{"formula": "GaNbO4", "sg": "C2/m", "xc": "r2SCAN meta-GGA", "absolute value of eQV_zz/h at the niobium nucleus [MHz]": 23.2, "highest-frequency Nb NQR line [MHz]": 3.81}
{"formula": "Ba3B2N4", "sg": "Immm", "xc": "r2SCAN meta-GGA", "absolute value of eQV_zz/h at the nitrogen nucleus [MHz]": 1.01, "highest-frequency N NQR line [MHz]": 0.773}